According to r2SCAN+rVV10, Y$_{2}$Mg$_{4}$C$_{3}$Se [P2$_{1}$/c] has a ρ of 3.47 g cm⁻³, a ΔE vs. competing phases of 63 meV/atom, a cohesive energy of 4.70 eV atom⁻¹ and a DOS at the Fermi level of 0.26 per eV per atom.

At the r2SCAN+rVV10 level, Zn$_{3}$Bi [R$\bar{3}$m] shows a ρ of 8.76 g cm⁻³, a ΔE vs. competing phases of 148 meV/atom, a cohesive energy of 1.75 eV atom⁻¹ and a DOS at the Fermi level of 0.30 per eV per atom.

According to r2SCAN, K$_{2}$MgPb [Cmcm] has a ρ of 3.23 g cm⁻³, a ΔE vs. competing phases of -30 meV/atom and a cohesive energy of 1.80 eV atom⁻¹.

According to r2SCAN+rVV10, GeNb2O7 [Pnna] has a ρ of 5.61 g cm⁻³, a ΔE vs. competing phases of 77 meV/atom and a cohesive energy of 6.30 eV atom⁻¹.

At the r2SCAN level, Fe$_{3}$Co$_{3}$Ga$_{2}$ [Pmmm] shows a ρ of 8.55 g cm⁻³, a ΔE vs. competing phases of 61 meV/atom, a cohesive energy of 4.39 eV atom⁻¹ and a DOS at the Fermi level of 0.36 per eV per atom.

At the r2SCAN level, LiMgMoN$_{3}$ [Cc] shows a ρ of 3.71 g cm⁻³, a ΔE vs. competing phases of 105 meV/atom and a cohesive energy of 4.69 eV atom⁻¹.

According to r2SCAN, Co4NiGa5 [P4/m] has a ρ of 9.06 g cm⁻³, a ΔE vs. competing phases of 12 meV/atom, a cohesive energy of 4.00 eV atom⁻¹ and a DOS at the Fermi level of 0.28 per eV per atom.

According to r2SCAN, LaSn$_{3}$Si$_{3}$ [P4/nmm] has a ρ of 5.85 g cm⁻³, a ΔE vs. competing phases of 246 meV/atom, a cohesive energy of 4.03 eV atom⁻¹ and a DOS at the Fermi level of 0.49 per eV per atom.

At the r2SCAN+rVV10 level, Zn$_{2}$SnO$_{4}$ [C2/m] shows a ρ of 6.15 g cm⁻³ and a cohesive energy of 4.36 eV atom⁻¹. As measured, Zn2SnO4 (spinel, Fd-3m) has a density of 6.393 g/cm³ (X-ray density).

According to r2SCAN, MnFe6Si [Cmmm] has a ρ of 7.47 g cm⁻³, a ΔE vs. competing phases of 84 meV/atom, a cohesive energy of 4.54 eV atom⁻¹ and a DOS at the Fermi level of 0.53 per eV per atom.

According to r2SCAN+rVV10, NbO(SeO$_{3}$)F [P2$_{1}$/m] has a ρ of 4.17 g cm⁻³, a ΔE vs. competing phases of 9 meV/atom and a cohesive energy of 5.20 eV atom⁻¹.

At the r2SCAN level, Ta$_{2}$Si [I4/mcm] (no spin) shows a ρ of 13.48 g cm⁻³, a cohesive energy of 7.47 eV atom⁻¹ and a DOS at the Fermi level of 0.475 per eV per atom. Experimentally, Ta2Si (tetragonal, I4/mcm) has a density of 13.54 g/cm³ (X-ray density).